{"compound": "interstitial O atom in the vicinity of the a-HfO₂/a-SiO₂ interface", "system": "3.4 Å into the amorphous HfO2 from interface 2, bonded to 2 O at charge +2, bonded to 4 Hf at charge -2", "method": "HSE06", "remark": "one site in one model; shallow levels aren't counted; includes a wider rearrangement of the stack; the defect moves or rebonds away from this site; its depth differs with its charge", "energetically favored charge state with the Fermi level at the top of the valence band of amorphous HfO₂ [e]": 2, "equilibrium charge state at E_F = E_C in a-HfO₂ [e]": -2}
{"compound": "gas-phase dissociation AlMe3(PMe3) → AlMe3 + PMe3", "method": "CCSD(T)//ωB97X-D3(BJ)", "remark": "not checked against measurements", "bond strength (BDE, 0 K) [eV]": 0.92}
{"compound": "HF/H₃O⁺ etching step that cleaves the Ge-H bond of GeH₃-H in aqueous solution", "system": "3 further explicit waters, etchant at 1 mol/L, its parts already together, direct path with no adduct", "method": "ωB97M-V/C-PCM//B3LYP-D4", "remark": "this method missed its lab check", "free energy of the pre-reaction complex with respect to the isolated reactants at 25 °C [kJ mol⁻¹]": 38.2, "Gibbs energy of the activated complex minus that of the isolated reactants at 25 °C (Ge–F formation and Ge–H rupture with 3-fold hydrogen transfer) [kJ mol⁻¹]": 141.4, "ΔG(separated reactants → product complex) at 25 °C [kJ mol⁻¹]": 13.8}
{"compound": "hydroxylated monoclinic HfO2(-111), with 2.3 terminal OH, 2.3 bridging OH and 2.3 H2O per nm²", "system": "one impact of a neutral 25 eV Ar atom, incident along the normal, aimed at a point 0.1 Å from the highest Hf atom, on a line that passes 1.78 Å from O 1.0 Å below the top and 0.10 Å from Hf 2.1 Å below the top, slab at 0 K", "method": "r2SCAN molecular dynamics", "remark": "not checked against measurements; the total energy wasn't well conserved; one trajectory, not a mean", "kinetic energy of the reflected argon atom [eV]": 10.85, "retained energy fraction of reflected Ar [%]": 43.4}
{"compound": "amorphous In-Zn oxide (In:Zn = 1:3)", "system": "In atom (with a share of the trapped electrons; neighbours O at 2.12, 2.18, 2.28 and 2.30 Å; nearest metal Zn at 2.86 Å; 1.71 Å from the defect) at an O vacancy with one H 2.4 Å away (charge -1; as H on metal; the missing O was bonded to 1 In and 3 Zn; the metals nearest to the vacant site are In at 1.7 Å, Zn at 1.8 Å, Zn at 2.0 Å, Zn at 2.3 Å and In at 3.3 Å)", "method": "HSE06 on r2SCAN geometries", "remark": "such values missed their lab check, which had only other elements; a learned potential made the glass; it may ionize in a larger cell; metals trap two of the electrons, and in HSE06 such forms are almost never as stable as charge +1", "quadrupole coupling constant C_Q of ¹¹⁵In [MHz]": -278, "η_Q": 0.86}
{"compound": "interstitial C near the interface of SiO2 on 4H-SiC(1-100)", "system": "0.6 Å into the amorphous SiO2 from interface 2, bonded to 1 O + 1 Si at charge +2, bonded to 3 Si at charge -2", "method": "HSE06", "remark": "one site in one model", "total spin magnetisation in charge state +1 [Bohr magnetons]": 1, "minimum bond length at the C atom (C–O bond), charge state +1 [Å]": 1.164, "q_IAO(C), charge state +1 [e]": 0.01, "peak single-atom spin from Hirshfeld population analysis, on O, in the +1 charge state [Bohr magnetons]": 0.37}
{"compound": "a-TeO₂", "system": "reaction Te-O + NH3 → Te-NH2 + H-O of one molecule with one Te-O bond, at one 1.99 Å bond picked as typical, with the attacked Te bonded to 4 O, and the leaving O to 2 Te at an angle of 123° to the bond", "method": "transition-state theory on r2SCAN+rVV10", "remark": "not checked against measurements; a learned potential made the glass; other bonds change too; the attacked bond doesn't fully break; no tunnelling or back reaction", "base-10 logarithm of the per-bond reaction rate in s⁻¹ under equilibrium with the gas phase (p = 1 bar, T = 400 °C)": -7.9, "base-10 logarithm of the per-bond reaction rate in s⁻¹ under equilibrium with the gas phase (p = 1 bar, T = 900 °C)": -2.6}
{"compound": "Ni diffusion along the Σ5(310)[001] STGB in fcc Rh", "method": "r²SCAN", "remark": "this method missed its lab check", "energy barrier for Ni interstitial or interstitialcy migration along [001] [eV]": 1.06}
{"compound": "wurtzite InN", "space_group": "P63mc", "system": "Nb on In's site", "method": "DD-RSH-CAM", "remark": "a further charge may be stable; this method missed its lab check", "maximum stable charge state, q_max [e]": 2, "lower end of the stable charge-state range [e]": 0.00}
{"compound": "amorphous ternary oxide containing indium and zinc in a mole ratio of 1 to 5", "system": "Zn atom (bonded to 4 O; 3.54 Å from the defect) at an O vacancy (charge +2; the missing O was bonded to 2 In and 2 Zn; nearest metals In at 2.4 Å, In at 2.5 Å, Zn at 2.6 Å, Zn at 2.6 Å and Zn at 3.4 Å)", "method": "r²SCAN", "remark": "not checked against measurements; a learned potential made the glass; without the cell's charged background, about 0.2 eV higher per unit of positive charge; with the core hole its sign may differ", "initial-state chemical shift of the Zn 1s binding energy from its mean in the defect-free film [eV]": 0.17, "initial-state Zn 1s core-level binding energy shift relative to the same atom in the defect-free structure [eV]": -0.05}
{"compound": "diamond (C)", "system": "substitutional Co (CoC), net spin 1 μB at charge 0 and 2 μB at charge -1", "method": "r²SCAN", "remark": "such values missed their lab check", "PL FWHM (0 K, hole capture, initial charge -1) [eV]": 0.24}
{"compound": "bare a-Al₂O₃", "system": "one impact of a neutral 50 eV Ar atom, incident along the normal, on a line that passes 0.83 Å from O 1.5 Å below the top and 1.21 Å from Al 1.9 Å below the top, slab at 0 K", "method": "RPBE on r2SCAN geometries", "remark": "not checked against measurements; one trajectory, not a mean; a learned potential made the glass", "irreversible energy change: relaxed slab with the Ar and all ejecta at rest, over the untouched slab and the free projectile [eV]": 4.75}
{"compound": "the reaction SiH3Cl* → SiH3* + Cl* on Si-terminated Mo3Si(110) precovered with 5.9 I per nm²", "system": "1.35 nm² cell", "method": "harmonic transition-state theory on RPBE//rev-vdW-DF2", "remark": "the reactant is unbound in this method, so this means little", "log10 k_f(200 °C) in s⁻¹": -13.9, "log10 k_f(300 °C) in s⁻¹": -9.7, "log10 k_f(400 °C) in s⁻¹": -6.8}
{"compound": "CH₃CH₂I* → CH₃CHI* + H* on Ru(0001) precovered with 5.9 Cl/nm²", "system": "1.02 nm² cell", "method": "harmonic transition-state theory on r2SCAN+rVV10//rev-vdW-DF2", "remark": "the same calculation in rev-vdW-DF2 missed its lab check on clean surfaces' barriers; the barrier may be too high, as the path starts above the reactants' lowest state", "log10 k_f(200 °C) in s⁻¹": 3.8, "log10 k_f(300 °C) in s⁻¹": 5.3, "log10 k_f(400 °C) in s⁻¹": 6.3, "common logarithm of the rate constant of the back reaction in s⁻¹ per site, at 300 °C and unit coverages": 7.3}
{"compound": "a-GeO₂", "system": "one Ar atom, at one cell's lowest site, centred 3.25 Å from the nearest atom of the undisturbed glass, closest contact Ar to O 3.29 Å", "method": "r2SCAN on r2SCAN+rVV10 geometries", "remark": "not checked against measurements; a learned potential made the glass", "binding energy of the dissolved species in the host (free gas as zero, negative if bound) [eV]": -0.09}
{"compound": "polar orthorhombic (Pca21) ZrO₂ with La on 12.5% of the cation sites and compensating vacancies on 3.12% of the O sites", "system": "clamped to the polar phase's (001) plane at +2% biaxial strain, in its own lowest orientation, one quasi-random Zr28La4O62 cell", "method": "HSE06 on r2SCAN+rVV10 geometries", "remark": "not checked against measurements; the polar phase is strongly distorted; the best-oriented polar phase is strongly distorted", "energy difference from the polar Pca2_1 film, E − E_film(Pca2_1) [meV per formula unit]": -16.7}
{"compound": "IrO₂", "space_group": "P4₂/mnm", "system": "N bound to the O vacancy, N next to 3 Ir and 1 O", "method": "RPBE on rescaled r2SCAN geometries", "remark": "not checked against measurements", "vacancy trapping energy of interstitial nitrogen neglecting zero-point energy (positive when trapping is favorable) [eV]": 5.30, "N–vacancy binding energy (relative to interstitial N, positive for attraction, with r2SCAN ZPE correction) [eV]": 5.31}
{"compound": "ordered AlSb₀.₇₅As₀.₂₅", "space_group": "P4̄3m", "system": "H atom occupying an As lattice site (HAs), an ordered alloy", "method": "HSE06", "remark": "spin-orbit coupling matters here, and is left out", "(+2/0) defect level above the top of the valence band [eV]": 0.57, "(+2/0) defect level below the bottom of the conduction band [eV]": 0.86, "(0/-2) defect level above the top of the valence band [eV]": 1.09, "(0/-2) defect level below the bottom of the conduction band [eV]": 0.33}
{"compound": "ordered Hf₀.₅Zr₀.₅O₂", "space_group": "Pc", "system": "Sb atom occupying a Hf lattice site (SbHf), net spin 1 μB at charge -4 and 0 μB at charge -5", "method": "HISS", "remark": "one charge is never the lowest (negative U); the same atoms are lower as another defect; an unsure charge correction; this method missed its lab check", "(-4/-5) defect level above the top of the valence band [eV]": 5.48, "(-4/-5) defect level below the bottom of the conduction band [eV]": 1.01}
{"compound": "aqueous [TeO3]²⁻", "system": "trigonal pyramidal, singlet", "method": "B3LYP-D4/C-PCM with no outer waters", "ZPVE [kJ mol⁻¹]": 16.4, "harmonic wavenumber of the symmetric Te–ligand stretch [1/cm]": 694, "co-ordination number of the tellurium centre": 3}
{"compound": "reaction IrCl(CO)3* + H* → Ir(CO)3* + HCl* on Si-terminated IrSi(011) (axes b < a < c) precovered with 10.2 H per nm²", "system": "1.57 nm² cell", "method": "harmonic transition-state theory on r2SCAN+rVV10//rev-vdW-DF2", "remark": "the same calculation in rev-vdW-DF2 missed its lab check on clean surfaces' barriers; the layer rearranges into a higher form than its reference, and a lower one may exist; only an estimate, as no saddle converged; may be too fast, as any rise to the separated fragments isn't counted", "log10 k_fwd (s⁻¹ per site, unit coverages) at 200 °C": -3.2, "log10 k_fwd (s⁻¹ per site, unit coverages) at 300 °C": -0.3, "log10 k_fwd (s⁻¹ per site, unit coverages) at 400 °C": 1.7}
{"compound": "amorphous InGaZnO4 (cooled at 270 K/ps)", "system": "O atom (bonded to 2 In and 1 Ga; 2.99 Å from the defect) at an O vacancy (charge +2; the missing O was bonded to 1 In and 2 Ga; nearest metals Ga at 2.0 Å, In at 2.1 Å, In at 2.8 Å, Ga at 3.0 Å and Ga at 3.1 Å)", "method": "r²SCAN", "remark": "such values missed their lab check; a learned potential made the glass", "¹⁷O C_Q [MHz]": 4.93, "η_Q": 0.82}
{"compound": "the aqueous cleavage of the Si-N bond of SiCl(OH)2-NHSiH3 (a cluster model of nitride with leftover Cl) by HF with H3PO4", "system": "3 further explicit waters, etchant at 1 mol/L, its parts already together, associative path", "method": "ωB97M-V/SMD//B3LYP-D4", "remark": "this method missed its lab check", "free energy of the pre-reaction complex with respect to the isolated reactants at 25 °C [kJ mol⁻¹]": 16.2, "ΔG(INT1, adduct) at 25 °C relative to separated reactants [kJ mol⁻¹]": 47.6, "relative Gibbs energy of the adduct INT2 (25 °C, separated reactants as zero) [kJ mol⁻¹]": 15.4, "Gibbs energy ΔG at 25 °C of the third TS referenced to the separated reactants (Si–F bond formation accompanied by 2 hydrogen transfers) [kJ mol⁻¹]": 44.8, "free energy of adduct intermediate IM3 with respect to the isolated reactants at 25 °C [kJ mol⁻¹]": -15.6, "G(TS4) − G(separated reactants) for Si-O cleavage at 25 °C [kJ mol⁻¹]": 25.5}
{"compound": "substitutional Mo on Si sites at the (113) twin boundary in C54 TiSi₂", "system": "2.79 solute atoms per nm², with a the shortest axis and c the longest", "method": "r²SCAN", "shortest Mo–Si interatomic distance [Å]": 2.67, "shortest Mo–Ti interatomic distance [Å]": 2.68, "net Bader charge of the Mo solute atom [e]": 0.06, "segregation-induced normal expansion of the grain boundary, relative to the undecorated boundary [Å]": 0.11}
{"compound": "(101)-oriented alpha-cristobalite SiO₂ with 4.9 Q3 Si-OH surface sites per nm²", "system": "band of the rock of CH3 bonded to Si (the highest in wavenumber of 3 such; 3 modes per cell) at the reacting site before the step O-SiMe3* + InMe3 → O-InMe2* + SiMe4 (earlier: SiMe3(NMe2) binds at O-H and loses NMe2 as HNMe2), 1.6 nm² cell", "method": "rev-vdW-DF2", "remark": "such values missed their lab check in r2SCAN+rVV10", "intensity-weighted band center in the harmonic approximation [1/cm]": 839}
{"compound": "hydrogen-covered AlN(0001̄)", "system": "reaction NH2(g) + H* → NH3(g) (abstraction by a radical) at a surface N atom, H on three top atoms in four, 1.00 nm² cell", "method": "HSE06-D3(BJ)//r2SCAN+rVV10", "remark": "its k-points omit Γ, so the gap may be too wide", "theoretical pre-reaction bandgap of the thin slab with surface states included [eV]": 4.06, "position of the slab's highest filled level on the vacuum scale prior to the reaction step [eV]": -4.77, "position of the initial slab's lowest empty electronic state relative to E_vac [eV]": -0.71, "theoretical thin-slab band gap with surface states for the activated complex [eV]": 1.32, "theoretical thin-slab band gap including surface states after the reaction and removal of any gaseous product [eV]": 1.46, "energy of the slab's highest occupied state with respect to vacuum after reaction and desorption of any gaseous byproduct [eV]": -4.90}
{"compound": "a 5-atom Nb cluster on bare β-Si3N4(0001)", "system": "lowest form found, unreacted with the surface", "method": "rev-vdW-DF2", "remark": "the same calculation in r2SCAN+rVV10 missed its lab check; an atom lies within the surface; rests on an intact structure that is metastable against reacting with the surface; a cluster reacted with the surface in this method; the surface is metastable, as it has a lower form; the flat form isn't level", "energy released per atom when isolated adatoms aggregate into the cluster (positive if exothermic) [eV]": -0.34, "binding energy of one atom to the rest of the adsorbed cluster, relative to an isolated adatom (positive if bound) [eV]": -0.91}
{"compound": "first transition state (TS1) along the pathway by which HF breaks the In–As bond of In(OH)₂(H₂O)-AsH₂ (a cluster representing InAs) in water", "system": "6 further explicit waters, etchant at 1 mol/L, a path on which the metal first binds the new group; at this point: H transfer", "method": "ωB97M-V/SMD//B3LYP-D4", "Wiberg bond order (WBO) of the indium–arsenic bond to the leaving group": 0.72, "IAO atomic charge at the In centre [e]": 1.40, "q_IAO(leaving As) [e]": 0.11}
{"compound": "o-ZrO₂ (Pca2_1) anion-doped with S on 6.25% of the anion sublattice", "system": "stress-free, Zr32O60S4 cell, uniform polarization reversal through the tetragonal structure", "method": "GGA-PBEsol", "remark": "the same calculation in r2SCAN+rVV10 missed its lab check; the tetragonal structure is distorted; real films switch at far lower fields", "intrinsic coercive field from the maximum slope of the switching path, forward [MV/cm]": 13.3, "intrinsic coercive field for backward switching, from the steepest slope of the energy path [MV/cm]": 13.6}
{"compound": "Mo2C", "space_group": "Pbcn", "system": "Zr migration by the vacancy mechanism, on Mo's site, paired with a vacancy of Mo, axes a < c < b", "method": "r²SCAN", "remark": "this method missed its lab check", "activation energy of diffusion at a fixed vacancy concentration [eV]": 2.54}
{"compound": "amorphous Ga-Zn oxide (Ga:Zn = 1:5)", "system": "O atom (bonded to 4 Zn; 3.87 Å from the defect) at interstitial H (charge +1; as a hydroxyl; nearest metals Zn at 2.3 Å, Zn at 2.3 Å, Zn at 2.4 Å, Zn at 2.6 Å and Zn at 2.9 Å)", "method": "LAK on r2SCAN geometries", "remark": "such values missed their lab check; a learned potential made the glass", "¹⁷O C_Q [MHz]": -1.77}
{"compound": "the gas-phase dissociative electron attachment e⁻ + PdF(acac) → PdF + acac⁻", "system": "acac: acetylacetonato", "method": "PBE0-D3(BJ)//ωB97X-D3(BJ)", "remark": "not checked against measurements", "minimum energy thermochemically required for the reaction at 0 K [eV]": 0.09}